Simulation summary

Compound & System & Method & Remark & ¹⁷O C_Q [MHz] \\
\hline
a-InGaZnO$_4$ (low density, 5.53 g/cc) & O atom (bonded to 1 In, 1 Ga and 2 Zn at 1.85 to 2.55 Å), defect-free, quenched sample 1 & r2SCAN with semicore states & such values missed their lab check; a learned potential made the glass; the sign means little, as η is near 1 & 1.88 \\